Computed values

Hf2Zr2N3 (space group R3m) / r²SCAN / DOS within ~0.2 eV of EF 0.569 states/eV per atom
orthorhombic Ti2Tc3Mn (space group Cmcm) / PBE / unit-cell parameter a 5.090 Å / lattice parameter b 8.777 Å / cell length c 8.150 Å
NiV2O6, sheet, +1% biaxial strain in its plane / PBEsol+U / largest single-site spin moment (m_max) 1.646 Bohr magnetons
HfZrGe4Si2O16 (space group C2/m), -1.5% biaxial strain in the (001) plane / PBEsol / volume 9.6 Å³/atom
monoclinic Sn3SiO8 (space group C2/m), (001) biaxial strain, ε = -1% / PBEsol / direction-averaged hole mass mh (harmonic mean) 1.567 m_0 / strain energy 2.194 meV per atom / average in-plane stress (tensile positive) -3.064 GPa
monoclinic Na2MnGeO4 (space group Pc) / r²SCAN / largest single-site spin moment (m_max) 4.470 Bohr magnetons
tetragonal Ca2TiZrO6 (space group P4/mmm), at a pressure of 2 GPa / mBJ (remark: doubtful) / direction-averaged hole mass mh (harmonic mean) 1.574 m_0
wurtzite ZnS (space group P63mc), +1% biaxial strain in the (0001) plane / SevenNet-0 (machine-learned potential) / strain energy 1.716 meV per atom / average in-plane stress (tensile positive) 1.337 GPa
TiTaSi4 (space group F222), -2% biaxial strain in the (010) plane / r²SCAN / volume 13.7 Å³/atom
TiMoN2 (space group P-3m1), at 5 GPa / MACE-MPA-0 (machine-learned potential) / wavenumber of the lowest-lying optical phonon at the Brillouin zone centre (negative if imaginary) 177.2 cm⁻¹
Cs2FBr (space group P4/mbm) / SevenNet-0 (machine-learned potential) / polycrystalline shear modulus in the Voigt-Reuss-Hill approximation 6.57 GPa / E_Hill 17.04 GPa / elastic stiffness constant C11 20.28 GPa / elastic stiffness constant C12 10.28 GPa / elastic stiffness constant C13 8.22 GPa / elastic stiffness constant C33 34.23 GPa
cuprite (Cu2O), +3% strain applied along the [111] axis / LDA (remark: without LO-TO splitting) / top zone-centre optical mode 700 cm⁻¹; vs expt.: unstrained Cu2O (Pn-3m): highest zone-centre phonon = 79 meV, or 637 cm⁻¹ (Γ4- (Γ15-) mode)